Computed values

Rb₂MgCl₂I₂ (space group I4/mmm, #139), (100) slab, 5.1 Å thick
functional: r²SCAN+rVV10
surface formation energy: 0.26 J/m2

Sn₂CN₂O (space group Pccn, #56), Ge_N defect, substituted fraction x = 1/16
functional: DD-RSH-CAM
calculated E_LUMO − E_HOMO: 1.028 eV
total magnetization of the cell: 1 μB
highest spin magnetic moment among all atomic sites: 0.097 μB

YRh₂Sn (space group I4/mmm, #139), (100) slab, 4.5 Å thick
functional: r²SCAN+SOC
mean density of states in a window of roughly ±0.2 eV centred on EF: 0.474 states/eV per atom

ordered ZrS₁.₇₅Se₀.₂₅ (space group Cm, #8)
functional: GW (G0W0 from PBEsol)
calculated minimum direct band gap: 1.662 eV

Cd₂ZnWO₆ (space group P2₁/c, #14), In_Zn defect, substituted fraction x = 1/4
functional: r²SCAN
calculated largest spacing between adjacent energy levels near the Fermi level: 2.917 eV
calculated E_LUMO − E_HOMO: 0.000 eV

MgCd4SeTe4 (space group Cm), neutral Kr interstitial, 30-atom cell, from the pure elements
functional: r²SCAN
defect formation energy: 2.81 eV

Ba2Cu2Cr2Te5S (space group Pm)
functional: HSE06
highest spin magnetic moment among all atomic sites: 3.436 μB

TlAt (space group Fm-3m), (001) surface, 10.5 Å film
functional: r²SCAN+rVV10+SOC
calculated minimum direct band gap: 1.325 eV

AsSe2 (space group C2/m)
functional: LDA
remark: doubtful: it includes the strain energy of another functional's geometry
E_f: -0.03 eV atom⁻¹

FeCo3Ni3 (space group R3m)
functional: MEAM (force field)
remark: without LO-TO splitting
highest optical phonon frequency at Γ: 296 cm^-1

La₆Ga₂NO (space group Fm3̄m, #225), Laᵢ (q = 0) defect, 30 atoms/cell
functional: PBEsol
mean density of states in a window of roughly ±0.4 eV centred on EF: 0.724 states/eV per atom

MgHfBi, (100) thin film, thickness ≈ 11 Å, indexed as {110} in the underlying tetragonal cell, Hg substituted for the outermost Mg
functional: r²SCAN
mean density of states in a window of roughly ±0.2 eV centred on EF: 0.357 states/eV per atom

ordered Cd₀.₂₅Hg₀.₇₅Se₀.₅Te₀.₅ (space group R3m, #160), (112̄0) slab, 4.5 Å thick
functional: PBEsol
E_vac − E_VBM: 5.23 eV

MoPAs (space group Cmc21), (010) surface, 17.2 Å film
functional: r²SCAN
mean density of states in a window of roughly ±0.2 eV centred on EF: 0.260 states/eV per atom

La4PtSeS2 (space group P2/m), neutral S vacancy (site 1 of 2), 32-atom cell, from the pure elements
functional: r²SCAN
defect formation energy: 5.41 eV

barium silicide (space group P4₃32, #212), Mg_Si defect, substituted fraction x = 1/16
functional: r²SCAN
unit-cell parameter a: 6.794 Å
doped-site bond distance d_avg, averaged over the 3 nearest neighbours: 2.610 Å
atomic volume change ΔΩ/Ω0: 2.403 %

ordered ScAs₀.₅Sb₀.₅ (space group R3̄m, #166)
functional: r²SCAN
mean density of states in a window of roughly ±0.4 eV centred on EF: 0.167 states/eV per atom

ordered Sr₀.₅Ca₀.₅Mg₂AsP (space group Cmmm, #65)
functional: PBEsol
mean atomic volume: 22.4 Å³/atom

ordered CaZn₂Ga₁.₅Al₀.₅ (space group C222, #21)
functional: r²SCAN+rVV10
mean density of states in a window of roughly ±0.4 eV centred on EF: 0.309 states/eV per atom

ordered Sn₀.₅Ge₀.₅Se₀.₅Te₀.₅ (space group R3m, #160), (112̄0) slab, 10.5 Å thick
functional: MACE-MPA-0 (machine-learned potential)
surface formation energy: 0.28 J/m2

Heusler MnFe₂Ge, (110) slab, 4.0 Å thick
functional: r²SCAN
mean density of states in a window of roughly ±0.2 eV centred on EF: 0.563 states/eV per atom
electron spin polarization in an energy window around EF: -13.92 %
highest spin magnetic moment among all atomic sites: 3.980 μB

Tl2HSBr, (100) film, about 12 Å thick (on the ordered crystal's own axes), with In for the outermost Tl
functional: HSE06
E_vac − E_VBM: 5.15 eV

Mg₃RuRh₂Sn₃ (space group P6̄2m, #189), (101̄0) slab, 6.5 Å thick
functional: r²SCAN+D3(BJ)-ATM
calculated bandgap energy: 0.00 eV

CoAg₃Cu₂ (space group C2/m, #12)
functional: r²SCAN
mean density of states in a window of roughly ±0.2 eV centred on EF: 0.343 states/eV per atom
electron spin polarization in an energy window around EF: -22.89 %
highest spin magnetic moment among all atomic sites: 1.944 μB

Cs₃Ag₂I (space group C2/c, #15)
functional: HSE06
Ag–neighbour distance averaged over the 6 closest atoms: 3.923 Å

SrBiAsO₅ (space group P1̄, #2), Cl_O defect (site 5 of 5), substituted fraction x = 1/30
functional: mBJ
remark: doubtful
calculated largest spacing between adjacent energy levels near the Fermi level: 2.073 eV

Mg₅Y₃ (space group Cmmm, #65), V_Mg (q = 0) defect (site 1 of 3), 32 atoms/cell
functional: r²SCAN
maximum change in position of a host atom: 0.358 Å

CsPbAs (space group R3m, #160)
functional: HSE06
calculated minimum direct band gap: 0.930 eV

Sc₂NO (space group C2/c, #15), (001) slab, 8.9 Å thick
functional: r²SCAN
surface formation energy: 1.39 J/m2

IrSn₄ (space group C2/m, #12), V_Ir (q = 0) defect, 30 atoms/cell
functional: HSE06
mean density of states in a window of roughly ±0.4 eV centred on EF: 0.332 states/eV per atom

copper dibromide (space group C2/m, #12), two-dimensional crystal, 2-layer
functional: r²SCAN+rVV10
electron work function: 6.22 eV

Zr4TiIn3 (space group I4/mmm), (100) surface, 8.7 Å film
functional: PBEsol
electron work function: 3.88 eV